## zinc telluride (ZnTe), Fe_Zn, total magnetization (μB): 4 for q = 0, 3 for q = -1
HSE results
charge-state transition level (0/-1) referenced to the VBM: 1.82 eV
charge-state transition level (0/-1) under the CBM: 0.42 eV

## amorphous mixed oxide of indium, gallium and zinc in the atomic proportions 2:1:3, O atom (bonded to 2 In and 2 Zn at 2.04 to 2.20 Å), quenched structure 5, no defects
r²SCAN results
remark: such values missed their lab check; a learned potential made the glass
¹⁷O quadrupole coupling constant (C_Q): -2.84 MHz
asymmetry parameter η of the electric field gradient tensor: 0.64

## amorphous mixed oxide of indium, gallium and zinc in the atomic proportions 1:1:2, Zn atom (bonded to 4 O; 3.77 Å from the defect) at an O vacancy (charge +2; the missing O was bonded to 1 Ga and 2 Zn; nearest metals Zn at 2.4 Å, Zn at 2.5 Å, Ga at 3.0 Å, Zn at 3.1 Å and Ga at 3.3 Å)
r²SCAN results
remark: not checked against measurements; a learned potential made the glass; without the cell's charged background, about 0.2 eV higher per unit of positive charge; with the core hole its sign may differ
initial-state Zn 1s core-level binding energy shift relative to the Zn average in the defect-free film: -0.22 eV
Zn 1s binding energy shift in the initial-state approximation, relative to the same atom without the defect: -0.16 eV

## aqueous-phase F⁻ attack that cleaves the Si–N bond of the SiN_x model cluster SiF3-N(SiH3)2, associative attack at 1 molar etchant, with 4 more water molecules included explicitly
ωB97M-V/C-PCM//B3LYP-D4 results
remark: this method missed its lab check; no saddle was found, so a constrained structure stands in for it; in ωB97M-V/SMD it lies below a neighboring minimum, so is no barrier from that side
ΔG of TS1 for Si-F bond formation at 25 °C with respect to the separate reactants: 36.4 kJ mol⁻¹

## amorphous mixed oxide of indium, gallium and zinc in the atomic proportions 3:1:1, O atom (bonded to 3 In; 3.66 Å from the defect) at an O vacancy holding one H (charge +1; as H on metal; the missing O was bonded to 3 In and 1 Zn; nearest metals In at 2.1 Å, In at 2.2 Å, Zn at 2.2 Å, In at 2.4 Å and Ga at 2.9 Å)
r²SCAN results
remark: not checked against measurements; a learned potential made the glass; without the cell's charged background, about 0.2 eV higher per unit of positive charge; with the core hole its sign may differ
initial-state O 1s core-level binding energy shift relative to the O average in the defect-free film: -0.07 eV
O 1s binding energy shift in the initial-state approximation, relative to the same atom without the defect: 0.15 eV

## cubic zinc(II) sulfide, substitutional boron impurity at the zinc site, Δμi = 0 for all elements, relative to the elemental phases
r2SCAN with HSE06 band edges results
remark: not checked against measurements
defect formation energy with E_F halfway between the VBM and CBM: 2.35 eV
stable charge state q at midgap E_F: 1 e

## reaction Ru(acac)2(CO)2* → Ru(acac)(CO)2* + acac* on Al-terminated RuAl(100) precovered with 1.9 acac per nm², 1.61 nm² cell, acac: acetylacetonate
RPBE//rev-vdW-DF2 results
remark: the barrier may be far too high, as the path may not begin at the reactant's lowest pose; any barrier to entering the layer is left out
apparent activation energy relative to the gas-phase reactant: 0.85 eV

## TiAlN2 (space group I41/amd), Sb migration by the vacancy mechanism, an ordered alloy, on N's site, paired with a vacancy of N
RPBE on r2SCAN geometries results
remark: not checked against measurements
vacancy–solute binding energy, positive for attraction: 0.98 eV

## m-HfO2, Ta_Hf-Y_Hf complex, charge +1, spin 1/2, about C1 symmetry, nucleus: Ta with 7 O at 1.90 to 2.20 Å, part of the defect, 3.71 Å from the atom with the most spin
PBEsol on HSE06 geometries results
spin density integrated over the atom's Voronoi cell: -0.002 electrons

## interstitial hydrogen near the interface of SiO2 with Si0.75Ge0.25(110) pseudomorphically strained to Si, Si0.75Ge0.25 side of interface 1, 0.2 Å in, coordinated by 1 Si when charged +1 and by 1 Si when charged -1
HISS results
remark: one site in one model; its rebonding leaves an atom further out short of a bond; its depth differs with its charge; the same calculation in HSE06 missed its lab check
+1/-1 trap level above the Si0.75Ge0.25 valence band edge: 0.88 eV

## a single Sn adatom on monolayer 1T-SnS2
transition-state theory on HSE06//r2SCAN+rVV10 with r2SCAN+rVV10's prefactor results
remark: the same calculation in r2SCAN+rVV10 missed its lab check on barriers; the program warned about an electronic state; may depend on the cell and k-mesh
single-path hopping rate in the most favorable direction at 25 °C: 2.3e+08 s⁻¹
single-path hopping rate in the most favorable direction at 100 °C: 1.6e+09 s⁻¹
single-path hopping rate in the most favorable direction at 250 °C: 1.4e+10 s⁻¹
single-path hopping rate in the most favorable direction at 400 °C: 4.5e+10 s⁻¹

## amorphous mixed oxide of indium, gallium and zinc in the atomic proportions 1:3:6, Ga atom (with a share of the trapped electrons; neighbours O at 1.86, 1.90, 1.99 and 2.11 Å; nearest metal In at 2.65 Å; 3.57 Å from the defect) at interstitial H (charge -1; as a hydroxyl; nearest metals Zn at 2.6 Å, Zn at 2.6 Å, Zn at 2.6 Å, Ga at 2.7 Å and Zn at 2.7 Å)
HSE06 on r2SCAN geometries results
remark: such values missed their lab check; a learned potential made the glass; metals trap two of the electrons, and in HSE06 such forms are almost never as stable as charge +1; includes a lasting rearrangement of the glass
⁷¹Ga quadrupolar coupling constant C_Q: 10.6 MHz
asymmetry parameter η of the electric field gradient tensor: 0.66